{"compound": "MgCdZn2O4", "space_group": "P3m1", "system": "neutral Mg vacancy, 32-atom cell", "method": "PBEsol", "mean outward shift of the defect site's first shell of neighbours [Å]": 0.202, "largest shift of a host atom [Å]": 0.209}
{"compound": "N2 Ti1 Zr1", "space_group": "P3m1", "system": "neutral missing nitrogen atom, periodic cell with 36 atoms", "method": "r²SCAN", "mean outward shift of the defect site's first shell of neighbours [Å]": 0.047, "largest shift of a host atom [Å]": 0.154}
{"compound": "C1 N2 Nb2 Ta1", "space_group": "P3m1", "system": "neutral tantalum-on-niobium antisite (next to 6 N), periodic cell with 24 atoms", "method": "r²SCAN", "mean outward shift of the defect site's first shell of neighbours [Å]": -0.013, "largest shift of a host atom [Å]": 0.014}
{"compound": "Ge1 O8 Si1 Sn2", "space_group": "C2", "system": "neutral germanium-on-tin antisite, periodic cell with 24 atoms", "method": "PBEsol", "mean outward shift of the defect site's first shell of neighbours [Å]": -0.197, "largest shift of a host atom [Å]": 0.223}
{"compound": "copper (Cu)", "system": "neutral monovacancy, periodic cell with 27 atoms", "method": "LDA", "mean outward shift of the defect site's first shell of neighbours [Å]": -0.026, "largest shift of a host atom [Å]": 0.026}
{"compound": "Al3 Ga1 N4", "space_group": "Pm-3m", "system": "neutral gallium-on-aluminum antisite, periodic cell with 32 atoms", "method": "PBEsol", "mean outward shift of the defect site's first shell of neighbours [Å]": 0.034, "largest shift of a host atom [Å]": 0.036}
{"compound": "Ni1 Si2 Ti1", "space_group": "P4/mmm", "system": "neutral silicon-on-titanium antisite, periodic cell with 32 atoms", "method": "LDA", "mean outward shift of the defect site's first shell of neighbours [Å]": -0.077, "largest shift of a host atom [Å]": 0.227}
{"compound": "Hf3 In1 N4", "space_group": "Pm-3m", "system": "neutral hafnium-on-indium antisite, periodic cell with 32 atoms", "method": "PBEsol", "mean outward shift of the defect site's first shell of neighbours [Å]": -0.014, "largest shift of a host atom [Å]": 0.050}
{"compound": "BST 50/50 (BaSrTi2O6)", "space_group": "Pm", "system": "neutral missing oxygen atom (site 3 of 4), periodic cell with 30 atoms", "method": "PBEsol", "remark": "doubtful: the result may have an error that comes from the set-up or the analysis", "mean outward shift of the defect site's first shell of neighbours [Å]": 0.242}
{"compound": "Ge3 N8 Sn3", "space_group": "Pm", "system": "neutral missing tin atom (site 1 of 3), periodic cell with 28 atoms", "method": "PBEsol", "mean outward shift of the defect site's first shell of neighbours [Å]": 0.053, "largest shift of a host atom [Å]": 0.361}
{"compound": "C3 N1 Zr4", "space_group": "Pm-3m", "system": "neutral missing nitrogen atom, periodic cell with 32 atoms", "method": "PBEsol", "mean outward shift of the defect site's first shell of neighbours [Å]": 0.090, "largest shift of a host atom [Å]": 0.090}
{"compound": "Hf1 O4 Sn1", "space_group": "P21/m", "system": "neutral missing oxygen atom (next to 3 Sn), periodic cell with 24 atoms", "method": "LDA", "mean outward shift of the defect site's first shell of neighbours [Å]": -0.029, "largest shift of a host atom [Å]": 0.278}